graphite (C) in P63/mmc, Ge substituting for C (site 1 of 2), 1 in 36 | MS2 (remark: doubtful: the k-points may have missed a band edge, or a crossing of bands) | computed max. energy gap near EF 0.337 eV | computed HOMO-LUMO energy gap ΔEHL 0.337 eV [observed: undoped C (graphite, P63/mmc): band gap 0.0 eV (0 K)]
Ga2AlNP2(100) slab in Imm2, 3.6 Å film | HSE06@PBE | computed Eg (direct) 1.965 eV
InTeI in P2_1/c, ultrathin sheet, 1 layer | r2SCAN+D4 | computed Eg (direct) 2.380 eV
HfTiO4 in Pc, neutral Ti-on-Hf antisite, 24-atom cell | GGA-PBEsol | average outward displacement of the defect's nearest neighbors -0.046 Å | displacement d_max of the most displaced host atom 0.149 Å
BaSrO2 in P4/mmm | PBE+D3(BJ) | electron effective mass 0.50 m0
Zn4ZrP2As2 in P4/mmm | GGA-PBE | electronic DOS in a window of about ±0.4 eV centered on the Fermi energy 0.171 states/eV per atom
MoSi3C4 in Cm, phosphorus-on-silicon substitution (P_Si) (site 5 of 6), 1 in 12 | GGA-PBE | cell parameter a 20.84 Å | unit cell dimension b 3.143 Å | cell parameter along the c axis 5.509 Å | average distance from the dopant site to its 4 nearest neighbors 1.868 Å | lattice volume change on a per-atom basis -0.445 %
In3Ga3Se2Te4 in Cm | PBE+D3(BJ) | electron effective mass 0.20 m0
GaAlN2 in P3m1, (11-20) surface, 6.3 Å film | HSE06@PBE | electron affinity (EA) 3.33 eV
Sr2ZrSnO6(100) slab in I4/m, 8.7 Å film | GGA-PBE | ionization energy 5.88 eV
sillimanite (Al2SiO5), neutral vacant silicon site (Va_Si), 32-atom cell, from the pure elements | r2SCAN meta-GGA | E_f 15.27 eV
GeBiSbSe4, tin-on-antimony substitution (Sn_Sb) in a sheet, 1 in 4 | GGA-PBEsol (remark: doubtful: the moment doesn't fit the electron count, so bands are partly filled on this k-mesh) | net spin magnetisation per cell 0.728 μ_B | max. atomic spin moment ms 0.048 μ_B